DFT results

Within r²SCAN, FeTi₅Sb₃ in P6₃/mcm is found to have a logarithmic volume derivative of the magnetic moment of 2.73 and a hydrostatic bulk modulus of 119 GPa.
VFeZn2 in I4/mmm was studied in r²SCAN, where its logarithmic volume derivative of the magnetic moment equals 1.95 and its hydrostatic bulk modulus equals 114 GPa.
TiFeSi in P-62m was studied in r²SCAN, where its logarithmic volume derivative of the magnetic moment equals 2.14 and its hydrostatic bulk modulus equals 157 GPa.
Within r²SCAN, Cu₅Ni₅Sr₂ in Pmmm is found to have a logarithmic volume derivative of the magnetic moment of 4.72 and a hydrostatic bulk modulus of 111 GPa.
Ba4AsP in P4/mmm was studied in r2SCAN+rVV10, where its logarithmic volume derivative of the magnetic moment equals 1.47 and its hydrostatic bulk modulus equals 30.5 GPa.
Pd₂CoSc₃ in P4/mmm was studied in r²SCAN, where its logarithmic volume derivative of the magnetic moment equals 1.33 and its hydrostatic bulk modulus equals 113 GPa.
RuCa₂O₄ in Cmce was studied in r²SCAN, where its logarithmic volume derivative of the magnetic moment equals 0.04 and its hydrostatic bulk modulus equals 157 GPa.
Within r2SCAN+U, Sr2FeSnO6 in Fm-3m is found to have a logarithmic volume derivative of the magnetic moment of 0.31 and a hydrostatic bulk modulus of 159 GPa.
IrMn₃Ta₂ in R3̄m was studied in r²SCAN, where its logarithmic volume derivative of the magnetic moment equals 1.56 and its hydrostatic bulk modulus equals 176 GPa.
Within r²SCAN, Rh₃MnLa₂Sb₄ in P4̄m2 is found to have a logarithmic volume derivative of the magnetic moment of 0.39 and a hydrostatic bulk modulus of 106 GPa.
In₂Ni₉La in P4/mbm was studied in r²SCAN, where its logarithmic volume derivative of the magnetic moment equals 1.84 and its hydrostatic bulk modulus equals 146 GPa.
Within r²SCAN, ScTi in Pmmn is found to have a logarithmic volume derivative of the magnetic moment of 3.42 and a hydrostatic bulk modulus of 72.3 GPa.
MnCrP₂ in Pmn2₁ was studied in r²SCAN, where its logarithmic volume derivative of the magnetic moment equals 1.34 and its hydrostatic bulk modulus equals 70.5 GPa.
Within r²SCAN, V₇Ta₃Si₆ in P6̄2m is found to have a logarithmic volume derivative of the magnetic moment of 3.75 and a hydrostatic bulk modulus of 197 GPa.
Within r²SCAN, CuNi₃ in P6̄m2 is found to have a logarithmic volume derivative of the magnetic moment of 1.16 and a hydrostatic bulk modulus of 193 GPa.
Within r²SCAN, Pd₃MnSr₂Ge₄ in P4̄m2 is found to have a logarithmic volume derivative of the magnetic moment of 0.46 and a hydrostatic bulk modulus of 84.7 GPa.
Within r²SCAN, ScMn4Si2 in P42/mnm is found to have a logarithmic volume derivative of the magnetic moment of 1.73 and a hydrostatic bulk modulus of 60.7 GPa.
Mn2FeSi in F-43m was studied in r²SCAN, where its logarithmic volume derivative of the magnetic moment equals 2.56 and its hydrostatic bulk modulus equals 135 GPa.
Within r²SCAN, CsCl-type CdGd in Pm3̄m is found to have a logarithmic volume derivative of the magnetic moment of 0.01 and a hydrostatic bulk modulus of 57.0 GPa.
Within r2SCAN+rVV10, Ta₂CrTe₂Se₄ in Pc is found to have a logarithmic volume derivative of the magnetic moment of 0.68 and a hydrostatic bulk modulus of 33.0 GPa.
Within r²SCAN, Sc₂P in Pnma is found to have a logarithmic volume derivative of the magnetic moment of -1.07 and a hydrostatic bulk modulus of 98.9 GPa.
AlV₄C₂Sb in P6̄m2 was studied in r²SCAN, where its logarithmic volume derivative of the magnetic moment equals 5.84 and its hydrostatic bulk modulus equals 164 GPa.
Within r²SCAN, Cr2Mn3Ga in P4/mmm is found to have a logarithmic volume derivative of the magnetic moment of 0.90 and a hydrostatic bulk modulus of 76.4 GPa.
In₄ZrSc₅ in P4/mmm was studied in r²SCAN, where its logarithmic volume derivative of the magnetic moment equals 0.56 and its hydrostatic bulk modulus equals 72.8 GPa.
RhNiBa₂ in R3m was studied in r2SCAN+rVV10, where its logarithmic volume derivative of the magnetic moment equals -1.21 and its hydrostatic bulk modulus equals 17.7 GPa.
BiMoO4 in Cmcm was studied in r2SCAN+U, where its logarithmic volume derivative of the magnetic moment equals 0.82 and its hydrostatic bulk modulus equals 122 GPa.
CuMnLa₂As₂O₂ in P4̄m2 was studied in r²SCAN, where its logarithmic volume derivative of the magnetic moment equals 0.28 and its hydrostatic bulk modulus equals 76.5 GPa.
RuCr₂Nb₃ in P4/mmm was studied in r²SCAN, where its logarithmic volume derivative of the magnetic moment equals 6.17 and its hydrostatic bulk modulus equals 212 GPa.
Within r²SCAN, Fe₂Mn₂Ti₂GeSi in P4̄m2 is found to have a logarithmic volume derivative of the magnetic moment of 1.21 and a hydrostatic bulk modulus of 128 GPa.
Within r²SCAN, Heusler MnFe₂Si is found to have a logarithmic volume derivative of the magnetic moment of 1.58 and a hydrostatic bulk modulus of 221 GPa.
Within r²SCAN, Zn₃CoSc₂ in R3̄m is found to have a logarithmic volume derivative of the magnetic moment of 1.65 and a hydrostatic bulk modulus of 99.7 GPa.
Within r²SCAN, RhFe₄Zr₅ in P4/mmm is found to have a logarithmic volume derivative of the magnetic moment of 2.91 and a hydrostatic bulk modulus of 112 GPa.